Formula  Symmetry  Functional  Log moment slope with log volume  Hydrostatic bulk modulus [GPa]
Ni2Pd  Immm  r2SCAN  0.58  199
Mn1 S3 V1  #11  r2SCAN  0.41  62.5
Cr1 Ga1 Ru2  #123  r2SCAN  2.13  236
Ca3 O6 Ta1  #148  r2SCAN  0.17  110